{"formula": "ordered Ba₀.₅Sr₀.₂₅Ca₀.₂₅", "sg": "No. 99", "case": "neutral Ba_{Sr} center, supercell of 32 atoms", "xc": "DFT (LDA)", "density of states within about 0.4 eV of the Fermi energy [states/eV per atom]": 1.135}
{"formula": "TaV₂Mn₃", "sg": "No. 123", "case": "neutral Va_{Mn} center (next to 6 Mn, 4 Ta and 4 V), supercell of 24 atoms", "xc": "r2SCAN+rVV10", "density of states within about 0.4 eV of the Fermi energy [states/eV per atom]": 0.446}
{"formula": "A15 Ta₃Au", "sg": "No. 223", "case": "Sc_{Ta} center, doped with 8.33% scandium", "xc": "DFT-PBEsol", "density of states within about 0.4 eV of the Fermi energy [states/eV per atom]": 0.973}
{"formula": "Rb₂TaF₂Br₄", "sg": "No. 12", "case": "Cl_{Br} center (site 2 of 2), substitution level 1/16", "xc": "r2SCAN+SOC", "density of states within about 0.4 eV of the Fermi energy [states/eV per atom]": 0.297}
{"formula": "La₃Cu₄Al₄", "sg": "No. 121", "case": "Co_{Cu} center, substitution level 1/12", "xc": "DFT (r2SCAN)", "density of states within about 0.4 eV of the Fermi energy [states/eV per atom]": 0.581}
{"formula": "Mg₂Pd₃As₂", "sg": "No. 12", "xc": "hybrid DFT (HSE06)", "density of states within about 0.4 eV of the Fermi energy [states/eV per atom]": 0.302}
{"formula": "PtPd₂Ag₃", "sg": "No. 164", "case": "neutral Pt_{Ag} center, supercell of 36 atoms", "xc": "DFT-PBEsol", "density of states within about 0.4 eV of the Fermi energy [states/eV per atom]": 0.738}
{"formula": "Ba₃CaNi", "sg": "No. 166", "case": "Co_{Ni} center, substitution level 1/7", "xc": "TM", "density of states within about 0.4 eV of the Fermi energy [states/eV per atom]": 0.921}
{"formula": "TaW3S2Se6", "sg": "Pm", "case": "As substituting for Se (site 5 of 6), 1 in 12", "xc": "optB88-vdW", "density of states within about 0.4 eV of the Fermi energy [states/eV per atom]": 0.422}
{"formula": "IrCu2Al3", "sg": "P4/mmm", "case": "neutral Ir-on-Cu antisite, 24-atom cell", "xc": "hybrid DFT (HSE06)", "density of states within about 0.4 eV of the Fermi energy [states/eV per atom]": 0.215}
{"formula": "RuRh₂Ga₃", "sg": "No. 164", "xc": "r2SCAN+D3(BJ)", "density of states within about 0.4 eV of the Fermi energy [states/eV per atom]": 0.236}
{"formula": "YScRhNi", "sg": "No. 216", "case": "neutral Sc_{Rh} center, supercell of 32 atoms", "xc": "PBEsol+SOC", "density of states within about 0.4 eV of the Fermi energy [states/eV per atom]": 0.707}
{"formula": "Co3Ag4Cu5", "sg": "P3m1", "case": "Cd substituting for Cu (site 2 of 5), 20% Cd", "xc": "DFT (LDA)", "density of states within about 0.4 eV of the Fermi energy [states/eV per atom]": 0.620, "spin polarization around the Fermi energy [%]": -49.31, "largest on-site spin moment [μB]": 1.647}
{"formula": "Co₂AgAl₂", "sg": "No. 139", "xc": "DFT-PBEsol", "density of states within about 0.4 eV of the Fermi energy [states/eV per atom]": 0.734, "spin polarization around the Fermi energy [%]": -48.26, "largest on-site spin moment [μB]": 1.166}
{"formula": "BaMo6Te8", "sg": "R-3", "xc": "MS-PBEl", "remark": "doubtful: the average over energy may be far from the value at the Fermi level itself, and can even change the other way", "density of states within about 0.4 eV of the Fermi energy [states/eV per atom]": 0.323}
{"formula": "La₂Rh₄ZnGe₃", "sg": "No. 21", "case": "As_{Ge} center (4-fold site), substitution level 1/9", "xc": "DFT (r2SCAN)", "density of states within about 0.4 eV of the Fermi energy [states/eV per atom]": 0.549}
{"formula": "LaRu₄B₄", "sg": "No. 86", "xc": "vdW-DF2", "density of states within about 0.4 eV of the Fermi energy [states/eV per atom]": 0.569}
{"formula": "PdAg3", "sg": "P63/mmc", "case": "neutral Pd-on-Ag antisite, 24-atom cell", "xc": "DFT (LDA)", "remark": "doubtful", "density of states within about 0.4 eV of the Fermi energy [states/eV per atom]": 0.330}
{"formula": "Ca₃Pt₂Rh₂Ge₄", "sg": "No. 71", "case": "neutral Vac_{Ge} center (3-fold site), supercell of 33 atoms", "xc": "DFT (r2SCAN)", "density of states within about 0.4 eV of the Fermi energy [states/eV per atom]": 0.384}
{"formula": "phi-AgIn₂", "case": "Na_{Ag} center, doped with 12.5% sodium", "xc": "DFT (LDA)", "density of states within about 0.4 eV of the Fermi energy [states/eV per atom]": 0.396}
{"formula": "Mg4In3Cd", "sg": "P4/mmm", "xc": "vdW-DF-cx", "density of states within about 0.4 eV of the Fermi energy [states/eV per atom]": 0.378}
{"formula": "ScWF₆", "sg": "No. 225", "case": "neutral Liᵢ center, supercell of 32 atoms", "xc": "mBEEF", "density of states within about 0.4 eV of the Fermi energy [states/eV per atom]": 0.922}
{"formula": "SrMg₆Zn₄", "sg": "No. 187", "case": "Al_{Mg} center (12-fold site), substitution level 1/18", "xc": "hybrid DFT (HSE06)", "density of states within about 0.4 eV of the Fermi energy [states/eV per atom]": 0.317}
{"formula": "CaHg2", "sg": "P6/mmm", "case": "neutral Hg vacancy, 36-atom cell", "xc": "DFT (r2SCAN)", "density of states within about 0.4 eV of the Fermi energy [states/eV per atom]": 0.495}